Q: What does r2SCAN+rVV10 give for Zr8C3N2 (space group C2/m, #12)?
A: The average volume per atom is 15.6 A^3/atom.